Within r2SCAN, Sr3WN3 in P63/m is found to have a spectral reflectance R(λ) at 450 nm of 26 %, a spectral reflectance R(λ) at 550 nm of 24 %, a spectral reflectance R(λ) at 633 nm of 22 % and a spectral reflectance R(λ) at 650 nm of 20 %.

Pd2LuSi in #62 was studied in r2SCAN, where its spectral reflectance R(λ) at 450 nm equals 48 %, its spectral reflectance R(λ) at 550 nm equals 52 %, its spectral reflectance R(λ) at 633 nm equals 52 % and its spectral reflectance R(λ) at 650 nm equals 51 %.

Au3YSi2 in #12 was studied in r2SCAN, where its spectral reflectance R(λ) at 450 nm equals 48 %, its spectral reflectance R(λ) at 550 nm equals 52 %, its spectral reflectance R(λ) at 633 nm equals 55 % and its spectral reflectance R(λ) at 650 nm equals 55 %.

Sn8Ni3Mg4 in #115 was studied in r2SCAN, where its spectral reflectance R(λ) at 450 nm equals 65 %, its spectral reflectance R(λ) at 550 nm equals 68 %, its spectral reflectance R(λ) at 633 nm equals 69 % and its spectral reflectance R(λ) at 650 nm equals 69 %.

Within r2SCAN, ZrHfLa2P4 in #10 is found to have a spectral reflectance R(λ) at 450 nm of 37 %, a spectral reflectance R(λ) at 550 nm of 36 %, a spectral reflectance R(λ) at 633 nm of 31 % and a spectral reflectance R(λ) at 650 nm of 30 %.

Y5Ge6 in #65 was studied in r2SCAN, where its spectral reflectance R(λ) at 450 nm equals 47 %, its spectral reflectance R(λ) at 550 nm equals 45 %, its spectral reflectance R(λ) at 633 nm equals 46 % and its spectral reflectance R(λ) at 650 nm equals 47 %.

Within r2SCAN, ZnIr5Hf4 in #123 is found to have a spectral reflectance R(λ) at 450 nm of 42 %, a spectral reflectance R(λ) at 550 nm of 41 %, a spectral reflectance R(λ) at 633 nm of 47 % and a spectral reflectance R(λ) at 650 nm of 49 %.

Ru2LaGe2B in #123 was studied in r2SCAN, where its spectral reflectance R(λ) at 450 nm equals 42 %, its spectral reflectance R(λ) at 550 nm equals 40 %, its spectral reflectance R(λ) at 633 nm equals 40 % and its spectral reflectance R(λ) at 650 nm equals 40 %.

Within r2SCAN, CuIr2 in #164 is found to have a spectral reflectance R(λ) at 450 nm of 68 %, a spectral reflectance R(λ) at 550 nm of 69 %, a spectral reflectance R(λ) at 633 nm of 73 % and a spectral reflectance R(λ) at 650 nm of 74 %.

Within r2SCAN, Ni12P5 in #87 is found to have a spectral reflectance R(λ) at 450 nm of 45 %, a spectral reflectance R(λ) at 550 nm of 52 %, a spectral reflectance R(λ) at 633 nm of 55 % and a spectral reflectance R(λ) at 650 nm of 56 %.

LaSbSe in Imm2 was studied in r2SCAN+rVV10, where its spectral reflectance R(λ) at 450 nm equals 30 %, its spectral reflectance R(λ) at 550 nm equals 33 %, its spectral reflectance R(λ) at 633 nm equals 36 % and its spectral reflectance R(λ) at 650 nm equals 40 %.

YNi2Ge in P63/mmc was studied in r2SCAN, where its spectral reflectance R(λ) at 450 nm equals 41 %, its spectral reflectance R(λ) at 550 nm equals 46 %, its spectral reflectance R(λ) at 633 nm equals 47 % and its spectral reflectance R(λ) at 650 nm equals 48 %.